{"compound": "amorphous Al2O3 film on a β-Ga2O3(-201) substrate", "system": "O vacancy with added H (charge +3; 4.6 Å into the β-Ga2O3 from the interface; nearest its centre are H at 0.0 Å, O at 1.1 Å and O at 1.4 Å) in a stack", "method": "PBEsol on HSE06 geometries", "remark": "atoms' shifts narrowly missed their lab check; one small model of the interface; the glass has partly ordered; includes a wider rearrangement of the stack; atoms move off their sites; the passivant doesn't stay bonded at the defect", "initial-state Ga 2p XPS shift produced by the defect at a single atomic site 2.6 Å from its center [eV]": 0.63, "defect-induced initial-state O 1s binding-energy shift for one atom 2.6 Å from the defect center (lower-valued of 2 site types at that distance) [eV]": 0.51, "defect-induced O 1s BE shift without final-state effects (mean of 2 atoms 2.6 Å from the defect center, higher signed value of the 2 site types there) [eV]": 0.67, "change in O 1s binding energy on introducing the defect (initial-state model, 2-atom average at 3.3 Å from the defect centre) [eV]": 0.52, "change in O 1s binding energy on introducing the defect (initial-state model, 2-atom average at 3.4 Å from the defect centre) [eV]": 0.45}
{"compound": "amorphous SiO2 on amorphous InGaZnO4", "system": "O vacancy with added F (charge +1; 1.3 Å into the amorphous InGaZnO4 from the interface; nearest its centre are F at 0.0 Å, Ga at 1.9 Å and In at 2.2 Å) in a stack", "method": "PBEsol on HSE06 geometries", "remark": "atoms' shifts narrowly missed their lab check; one small model of the interface; includes a wider rearrangement of the stack", "initial-state Ga 2p XPS shift produced by the defect at a single atomic site 1.9 Å from its center [eV]": 0.55, "initial-state In 3d XPS shift produced by the defect at a single atomic site 2.2 Å from its center [eV]": 0.43, "defect-induced initial-state O 1s binding-energy shift for one atom 2.8 Å from the defect center (lower-valued of 2 site types at that distance) [eV]": -0.02, "defect-induced O 1s core-level binding energy shift (initial-state approximation, single atom at 2.8 Å from the defect centre, higher-valued of 2 groups there) [eV]": 0.23, "defect-induced initial-state O 1s binding-energy shift for one atom 2.9 Å from the defect center (lower-valued of 2 site types at that distance) [eV]": 0.30, "defect-induced O 1s core-level binding energy shift (initial-state approximation, single atom at 2.9 Å from the defect centre, higher-valued of 2 groups there) [eV]": 0.82}
{"compound": "amorphous HfO2 on amorphous InGa3Zn2O8", "system": "O vacancy with added N (charge 0; spin moment 1 μB; 6.4 Å into the amorphous InGa3Zn2O8 from the interface; nearest its centre are N at 0.0 Å, Ga at 1.9 Å and Ga at 1.9 Å) in a stack", "method": "PBEsol on HSE06 geometries", "remark": "atoms' shifts narrowly missed their lab check; one small model of the interface", "change in Ga 2p binding energy on introducing the defect (initial-state model, 2-atom average at 1.9 Å from the defect centre) [eV]": -0.07, "initial-state In 3d XPS shift produced by the defect at a single atomic site 2.2 Å from its center [eV]": -0.14, "initial-state O 1s XPS shift produced by the defect at a single atomic site 2.7 Å from its center [eV]": 0.38, "defect-induced initial-state O 1s binding-energy shift for one atom 3.0 Å from the defect center (lower-valued of 2 site types at that distance) [eV]": -0.13, "defect-induced O 1s BE shift without final-state effects (mean of 2 atoms 3.0 Å from the defect center, higher signed value of the 2 site types there) [eV]": -0.03, "change in O 1s binding energy on introducing the defect (initial-state model, 2-atom average at 3.1 Å from the defect centre) [eV]": -0.07}